DFT results

Formula & Case & Method & Length of the new germanium–fluorine bond in the reaction product [Å] & Length of the new germanium–hydrogen bond in the reaction product [Å] \\
\hline
Ge(111), with one H on each top Ge atom & etch step (*Ge)2Ge(OH)2 + HF(g) → (*Ge)GeF(OH)2 + *GeH (HF breaking the Ge-Ge back bond; once the site has reacted with 1 H2O), 1.25 nm² cell & r2SCAN+rVV10 & 1.78 & 1.53 \\